Simulation summary

According to PET-OMat-S (machine-learned potential), monoclinic PdPt2TeSe5 (Cm) (remark: doubtful: it includes the strain energy of another functional's geometry) has a ΔE_mix vs. P-31m Pt2PdTe6 and P-31m Pt2PdSe6 of 5.625 meV atom⁻¹.